orthorhombic Na1 O4 Rh1 Zr1 (Imma), self-localized hole by DFT (r2SCAN) → self-trapping energy 0.28 eV, level position above the VBM 0.90 eV, lattice distortion energy 0.62 eV
chalcostibite copper antimony disulfide (Pnma), self-localized hole by r2SCAN+rVV10 (remark: no self-trapped carrier was found) → self-trapping energy 0.00 eV
monoclinic Bi10 O24 Se3 (C2), excess electron self-trapped as a small polaron by DFT (r2SCAN) → self-trapping energy 1.32 eV, level depth from the CBM (E_CBM − E) 3.09 eV, lattice distortion energy 1.77 eV
alpha-terbium(III) sulfide, excess electron self-trapped as a small polaron by DFT (r2SCAN) (remark: no self-trapped carrier was found) → self-trapping energy 0.00 eV